Q: What does MS-B86bl give for Bi substituting for Si in Pd2Si [Fm-3m] (1 in 8)?
A: The substitution energy E_sub is 2.48 eV.

Task: estimate the PET-OMat-S (machine-learned potential) result for substitutional Mg on the Ti site (site 1 of 2) in Ti₂Si₂MoC₅ [No. 156] (1 in 8).
Answer: substitution energy E_sub 2.14 eV

Q: What does BLYP give for Pt substituting for Ir in CrIr3 [Pm-3m] (1 in 24) (remark: doubtful: it includes the strain energy of another functional's geometry)?
A: The substitution energy E_sub is 0.04 eV.

Q: What does PBEsol give for substitutional Ge on the Sb site (site 2 of 3) in InGa₃AsSb₃ [No. 6] (1 in 12)?
A: The substitution energy E_sub is 0.29 eV.

Task: estimate the vdW-DF-C09 result for substitutional As on the Si site in stannite Cu₂ZnSiTe₄ [No. 121] (1 in 4) (remark: doubtful: it includes the strain energy of another functional's geometry).
Answer: substitution energy E_sub 0.76 eV

Q: What does r2SCAN give for substitutional Si on the In site (site 3 of 5) in In₅Ga₂P₃Sb₄ [No. 8] (1 in 15) (remark: doubtful)?
A: The substitution energy E_sub is 0.96 eV.

Q: What does PET-OMat-S (machine-learned potential) give for Mn substituting for Co in Mo2IrCo [P4/mmm] (1 in 8)?
A: The substitution energy E_sub is 0.13 eV.

Q: What does PBEsol give for substitutional S on the P site (site 3 of 8) in ordered In₀.₁₂₅Ga₀.₈₇₅P [No. 160] (1 in 24)?
A: The substitution energy E_sub is 0.53 eV.

Q: What does r2SCAN+SOC give for substitutional Hf on the Ca site in CaTiNbIr₂ [No. 119] (1 in 5) (remark: doubtful: it includes the strain energy of another functional's geometry)?
A: The substitution energy E_sub is 0.82 eV.

Task: estimate the PET-OMat-S (machine-learned potential) result for substitutional Ba on the Sr site in LiSr₃IrO₆ [No. 167] (1 in 12).
Answer: substitution energy E_sub 0.59 eV

Task: estimate the HSE06 result for substitutional Ta on the Sn site in stannite Cu₂HgSnSe₄ (1 in 4) (remark: doubtful: it includes the strain energy of another functional's geometry).
Answer: substitution energy E_sub 0.10 eV

Q: What does r2SCAN give for substitutional Mg on the Mn site in MnZnGa₂ [No. 123] (1 in 8) (remark: doubtful: it includes the strain energy of another functional's geometry)?
A: The substitution energy E_sub is 0.49 eV.